InGaZnO4 (amorphous, quench rate = 3 K/ps), H atom (of a hydroxyl; nearest O at 1.021 and 1.49 Å; its O has In at 2.19 Å (which has 6 O), In at 2.21 Å (6 O), In at 2.26 Å (6 O)) at interstitial H (charge +1; as a hydroxyl; nearest metals Ga at 2.5 Å, Ga at 2.6 Å, In at 2.6 Å, In at 2.7 Å and In at 2.7 Å); HSE06 on r²SCAN geometries (remark: such values missed their lab check, which had only other elements; a learned potential made the glass); nuclear quadrupole coupling constant C_Q of ²H 0.145 MHz; asymmetry parameter η of the electric field gradient tensor 0.08